Task: estimate the hybrid DFT (HSE06) result for V_O near the a-SiO<sub>2</sub>/a-InGaZnO<sub>4</sub> interface, model 2 (0.5 Å into the amorphous InGaZnO4 from interface 2) (remark: one site in one model; one charge is only metastable; the defect moves or rebonds away from this site; a lower structure may be missing; this method missed its lab check).
Answer: transition level above valence band of amorphous InGaZnO4 (+2/+1) 4.51 eV